Computed values

1. Ag3PS4 (space group Pmn21): PBEsol (remark: without LO-TO splitting) highest phonon wavenumber at q = 0 (without LO–TO splitting) 520 cm-1
2. tetragonal CaZrSb (space group P4/nmm): PET-OMat-S (machine-learned potential) enthalpy of formation -0.76 eV per atom
3. rhombohedral BaIr$_{2}$Ru (space group R3m), using the BaIr$_{2}$Ni cell parameters: PBEsol lowest zone-centre optic mode frequency (negative when imaginary) 53.18 cm-1
4. tetragonal W$_{2}$MoAl (space group P4$_{2}$/mmc): PBEsol C33 498.9 GPa, C44 123.1 GPa, isotropic Poisson ratio (VRH) 0.265, polycrystalline longitudinal sound velocity 5.786 km/s, v$_{t}$ (polycrystal) 3.273 km/s, Debye temperature from elastic constants 438.5 K
5. hexagonal Mg$_{4}$IrPtAl$_{2}$ (space group P-6m2): rev-vdW-DF2 volume per atom 17.6 Å^3/atom
6. hexagonal La$_{2}$Cu$_{2}$GeAl (space group P-6m2): PET-OMat-S (machine-learned potential) lowest zone-centre optic mode frequency (negative when imaginary) 41.23 cm-1
7. tetragonal MgHgSn$_{2}$P$_{4}$ (space group I-4), +1.6% [001] uniaxial strain, lateral dimensions fixed: r2SCAN (remark: without LO-TO splitting) highest phonon wavenumber at q = 0 (without LO–TO splitting) 358 cm-1
8. tetragonal Cs$_{2}$RuO$_{2}$Cl$_{4}$ (space group I4/mmm): LDA enthalpy of formation -1.51 eV per atom